With optB88-vdW, we obtain for trigonal In2Al4P5Bi [#156] a theoretical E_gap of 0.00 eV.
Calculations on orthorhombic Pt2IrZn [#65] with PBEsol (remark: without LO-TO splitting) yield a maximum zone-center phonon frequency (no LO-TO splitting) of 209 cm^-1.
Calculations on tetragonal Mg2AgAlSe4 [#121] with PET-OMAD-S (machine-learned potential) yield a mean atomic volume of 25.1 Å³ per atom.
With PBEsol, we obtain for CaSc2Te3 [P-3m1] (remark: without LO-TO splitting) a maximum zone-center phonon frequency (no LO-TO splitting) of 220 cm^-1.
With r2SCAN, we obtain for orthorhombic Ta3NbV4Al4 [#25] a mass density of 8.502 g/cm3, an average nearest-neighbor distance of 2.651 angstrom, a cell parameter a of 4.959 angstrom, a lattice constant b of 5.095 angstrom, a cell length c of 7.324 angstrom and a mean bond length at the Ta site for 16-fold coordination of 3.009 angstrom.
Calculations on monoclinic HfSnO4 [#14] with HSE06 yield a theoretical lowest direct bandgap of 4.379 eV.
Calculations on Cs2K2Mg4SbAs3 [I4mm] with GW (G₀W₀@r²SCAN) yield a theoretical E_gap of 1.93 eV.
With PBEsol, we obtain for tetragonal ordered Sn0.5Si0.5As [#122] a formation energy from the elements of 0.09 eV atom⁻¹.